With optB88-vdW, we obtain for a neutral F interstitial (Fᵢ) in Li₂MgMn₃O₈ (R3̄m) (28-atom simulation cell, with respect to the elemental phases) (remark: doubtful: it includes the strain energy of another functional's geometry) a defect formation enthalpy ΔH_f of 0.00 eV.
Calculations on a neutral In vacancy (next to 4 P) in In3P2As (P3m1) (24-atom cell, from the pure elements) with DFT-PBE (remark: doubtful) yield a defect formation enthalpy ΔH_f of 3.94 eV.
Calculations on a neutral Sn vacancy (site 2 of 4) in Sn4Ge7Si (P3m1) (36-atom cell, from the pure elements) with PET-OMAD-S (machine-learned potential) yield a defect formation enthalpy ΔH_f of 1.86 eV.
With MACE-MPA-0 (machine-learned potential), we obtain for a neutral Al vacancy in Al3In (R-3m) (under -1.5% of biaxial strain in the (111) plane, 36-atom cell, In-rich) a defect formation enthalpy ΔH_f of 0.29 eV.
With DFT (LDA), we obtain for a neutral N self-interstitial (Nᵢ) in ordered Ga₀.₅In₀.₅N (P3m1) (36-atom simulation cell, with respect to the elemental phases) (remark: doubtful: it includes the strain energy of another functional's geometry) a defect formation enthalpy ΔH_f of 2.37 eV.
With MACE-MPA-0+D3(BJ) (machine-learned potential), we obtain for a neutral Al vacancy (site 1 of 2) in InGaAl2O6 (R3) (40-atom cell, from the pure elements) a defect formation enthalpy ΔH_f of 11.54 eV.
With DFT-r2SCAN, we obtain for a neutral Li-on-Sr antisite defect (LiSr) in LiSr₃SbO₆ (R3̄c) (44-atom simulation cell, with respect to the elemental phases) (remark: doubtful: it includes the strain energy of another functional's geometry) a defect formation enthalpy ΔH_f of 4.94 eV.
Calculations on a neutral Al-on-As antisite defect (AlAs) in ordered AlP₀.₇₅As₀.₂₅ (Amm2) (32-atom supercell at -1% equibiaxial strain parallel to (001), pure elements as reservoirs) with revPBE (remark: doubtful: it includes the strain energy of another functional's geometry) yield a defect formation enthalpy ΔH_f of 3.70 eV.
Calculations on a neutral Ba vacancy in cubic BaTiO3 (Pm-3m) (40-atom cell, from the pure elements) with MACE-MPA-0+D3(BJ) (machine-learned potential) yield a defect formation enthalpy ΔH_f of 8.43 eV.
Calculations on a neutral O vacancy (VO) in GaSc₃O₆ (R3̄) (40-atom simulation cell, with respect to the elemental phases) with DFT-PBE yield a defect formation enthalpy ΔH_f of 5.32 eV.
Calculations on a neutral Si vacancy (site 3 of 4) in Si7C (P-4m2) (32-atom cell, C-rich) with DFT-PBE (remark: doubtful: it includes the strain energy of another functional's geometry) yield a defect formation enthalpy ΔH_f of 2.57 eV.
Calculations on a neutral Sc vacancy in a sheet of Sc2SeTe2 (35-atom cell, from the pure elements) with SevenNet-l3i5 (machine-learned potential) yield a defect formation enthalpy ΔH_f of 3.91 eV.
Calculations on a neutral vacancy (VC) (site 1 of 2) in carbon (C) (C2/m) (36-atom simulation cell, with respect to the elemental phases) with rev-vdW-DF2 yield a defect formation enthalpy ΔH_f of 7.80 eV.
Calculations on a neutral C vacancy (VC) (5-fold site) in rhombohedral aluminium carbide (R3̄m) (28-atom supercell, C-rich conditions) with PET-OMat-S (machine-learned potential) yield a defect formation enthalpy ΔH_f of 2.02 eV.
Calculations on a neutral Sb vacancy (VSb) (next to 1 Se and 5 Te) in a sheet of BiSbSeTe₂ (20-atom simulation cell, with respect to the elemental phases) with DFT-PBE (remark: doubtful) yield a defect formation enthalpy ΔH_f of 1.51 eV.
With DFT (LDA), we obtain for a neutral Ga-on-In antisite defect (GaIn) (next to 1 P and 3 Sb) in ordered In₀.₅Ga₀.₅P₀.₅Sb₀.₅ (R3m) (32-atom simulation cell, with respect to the elemental phases) (remark: doubtful: it includes the strain energy of another functional's geometry) a defect formation enthalpy ΔH_f of -0.30 eV.